Simulation summary

r2SCAN+rVV10//rev-vdW-DF2 run on reaction CoCp2* → Co(Cp)* + (Cp)* on Co/Si-terminated CoSi(100) precovered with 14.1 Si per nm², in-plane cell area 1.56 nm² (remark: the same calculation in rev-vdW-DF2 missed its lab check on clean surfaces' barriers; the energy of spin polarization is rev-vdW-DF2's; the clean surface's value is doubtful; DFT didn't follow the whole path; the slab's lower magnetic state isn't used; may be off by tenths of an eV, from the treatment of spin; it binds differently on the clean surface) finished: change in apparent activation energy relative to the clean surface, both measured from the gas phase = 0.42 eV
collision-limit rate theory on PW6B95-D3(BJ)//ωB97X-D3(BJ) run on Ti(NH₂)₂F₂ + NH₃ → Ti(NH₂)₃F + HF (gas-phase protonolysis) (remark: the same calculation in ωB97M-V missed its lab check on rates; no saddle was found, and the real rate may be far lower) finished: upper bound on log10(k_∞/cm³ molecule⁻¹ s⁻¹) at 100 °C = -24.6, upper bound on log10(k_∞/cm³ molecule⁻¹ s⁻¹) at 200 °C = -21.3, upper bound on log10(k_∞/cm³ molecule⁻¹ s⁻¹) at 300 °C = -19.2, upper bound on log10(k_∞/cm³ molecule⁻¹ s⁻¹) at 400 °C = -17.7
r2SCAN+rVV10 run on Si2Cl6 adsorbed on bare Ni(111), coverage 1.20 per nm², intact (remark: at best metastable, as a reacted form is lower in r2SCAN+rVV10) finished: sum of the net atomic Bader charges over the adsorbate = -0.07 e, ΔWF on adsorption = -0.73 eV, magnitude of the net Hirshfeld spin moment on the adsorbate = 0.02 Bohr magnetons
DFT-LDA run on an NbOI2-type monolayer of TaOCl2, in a form with no polar shift, on its own relaxed lattice (remark: not checked against measurements; it has no polar well) finished: energy difference ΔE (this structure minus the polar one) = 0.0 meV per 8-atom cell
r2SCAN meta-GGA run on tungstenite (WS₂) in P6₃/mmc, C_S-V_W associate, 2H polytype, at the measured lattice, charge -2, C1 symmetry, local vibrational mode: the 4th highest of 4, mostly of atoms other than the defect's C, in a phonon gap (remark: its lab check passed, but had no case like this) finished: harmonic vibrational frequency shift on substituting ¹³C for the defect's ¹²C = -0.4 cm⁻¹
r2SCAN+rVV10 run on monoclinic HfO₂(001) hydroxylated to 7.6 bridging OH/nm², reaction O-AlMe(OiPr)* + H2O → O-Al(OH)(OiPr)* + CH4 (co-reactant's ligand exchange; following O-H* + AlMe2(OiPr) → O-AlMe(OiPr)* + CH4; the grafted Al is bonded to two O and one OH of the surface), in-plane supercell area of 1.06 nm² finished: ZPE correction to the activation energy relative to the adsorbed state = -0.13 eV, zero-point energy correction to the transition-state energy relative to the separated reactants = 0.00 eV, ZPE correction to the pre-reaction adsorption energy = 0.13 eV, change in zero-point energy from isolated reactants to isolated products = 0.04 eV
RPBE//rev-vdW-DF2 run on N atom adsorbed on the Rh(100) surface (remark: the same calculation in rev-vdW-DF2 missed its lab check) finished: formation energy ΔE_f with respect to gaseous NH₃ and H₂ = 0.68 eV
DD-PBE0 on HSE06 geometries run on β-Ga₂O₃, Fe_Ga-Ge_Ga associate, charge +1, spin 5/2, on the Ga site with 4 O at a mean 1.84 Å and the Ga site with 6 O at a mean 2.00 Å, about C1 symmetry, nucleus: Fe with 6 O at 1.93 to 2.22 Å, part of the defect and with the most spin finished: N↑ − N↓ in the atom's Voronoi cell = 4.320 electrons
r2SCAN on HSE06 geometries run on β-Si₃N₄ in P6₃/m, Hg_Si, charge -1, spin 1/2, about Cs symmetry, nucleus: N with 2 Si at 1.68 to 1.69 Å and 1 Hg at 2.16 Å, with the most spin finished: ¹⁴N quadrupole coupling constant e²qQ/h = 4.35 MHz, N↑ − N↓ in the atom's Voronoi cell = 0.420 electrons
r2SCAN meta-GGA run on amorphous phase of In-Ga-Zn-O with 1:4:1 cation stoichiometry, pristine (remark: such values missed their lab check, which had only other elements; a learned potential made the glass) finished: ensemble average of the mean ¹¹⁵In C_Q magnitude over 8 quenched structures = 199 MHz, smallest site-averaged ¹¹⁵In C_Q magnitude among 8 quenched models = 168 MHz, mean absolute C_Q(¹¹⁵In), max. of 8 quenched samples = 226 MHz, 1σ scatter of the mean absolute C_Q = e²qQ/h of ¹¹⁵In over 8 quenched samples = 21 MHz
r2SCAN meta-GGA run on hafnon (HfSiO₄), N_O-P_Si associate, charge 0, Cs symmetry, local vibrational mode: the 2nd highest of 2, in a phonon gap (remark: its lab check passed, but had no case like this; may lie within the host's longitudinal optical band) finished: vibrational frequency in the harmonic approximation = 708 cm⁻¹, harmonic vibrational frequency with the defect's ¹⁴N replaced by ¹⁵N = 702 cm⁻¹
r2SCAN meta-GGA run on amorphous phase of In-Ga-Zn-O with 2:3:1 cation stoichiometry, In atom (bonded to 4 O at 2.06 to 2.14 Å), pristine, quenched model 7 (remark: such values missed their lab check, which had only other elements; a learned potential made the glass) finished: ¹¹⁵In nuclear quadrupole coupling constant (C_Q) = -170 MHz, asymmetry parameter of the nuclear quadrupole interaction = 0.72
ωB97M-V//r2SCAN+rVV10 run on HfOF₂ in amorphous form, reaction Hf* + pyridine(g) → Hf(py)* (py = pyridine) at a top Hf atom (originally bonded to 6 F), surface area of 1.39 nm² per cell (remark: not checked against measurements; a state may be metastable; one site of one small amorphous model) finished: reaction energy ΔE for taking up the ligand = -1.38 eV
PBEsol ΔSCF on r2SCAN geometries run on cubic Y₂O₃ in Ia3̄, Al_Y-Zr_Y associate, charge -1, on the Y site with 6 O at 2.25 to 2.33 Å, atom: Al with 3 O at 1.82 to 1.86 Å and 2 Y at 2.98 to 2.99 Å, part of the defect (remark: such values missed their lab check, which had only other elements) finished: Al 2p core-level shift with respect to Al_Y in the 0 charge state = -1.39 eV
r2SCAN-D4/SMD//B3LYP-D4 run on the aqueous cleavage of the Al-O bond of AlF2(H2O)-OAl(OH)2(H2O) (a cluster model of Al2O3) by HF2⁻, 3 further explicit waters, etchant at 1 mol/L, a path on which the metal first binds the new group (remark: this method missed its lab check; the change with temperature is unreliable; the metal has fewer neighbors than in many solids, so may react far more easily than its film; the metal may hold too few waters; ωB97M-V's barriers on metals are below measured ones; forms with a further bridge, which can be much lower, were left out) finished: lg(k/s⁻¹) per bond from Eyring theory at 80 °C and c(etchant) = 1 mol/L = 7.7
r2SCAN meta-GGA run on V_Ga near the interface of an Al₂O₃ layer on the As-terminated In₀.₅Ga₀.₅As(001) surface, in the In₀.₅Ga₀.₅As, 5.4 Å away from interface 1 with Al₂O₃, top (001) face, arsenic termination (remark: one site in one model; shallow levels aren't counted; the defect moves or rebonds away from this site) finished: stable charge state across the In₀.₅Ga₀.₅As band gap = 1 e